{"formula": "V7Ir", "sg": "Im-3m", "xc": "r2SCAN", "formation energy [eV per atom]": -0.3}
{"formula": "ZrV2C", "sg": "Cmcm", "case": "+2.4% biaxial strain in the (010) plane", "xc": "r2SCAN", "longest distance from C to its first shell of neighbours [Å]": 2.573, "strain normal to the (010) plane [%]": -1.644}
{"formula": "Zr₃TaSe₈", "sg": "R-3m, #166", "xc": "rVV10", "bulk modulus [GPa]": 36}
{"formula": "SrPt₄Bi₆", "sg": "C2/c, #15", "xc": "PBEsol", "volume [Å³ per atom]": 27}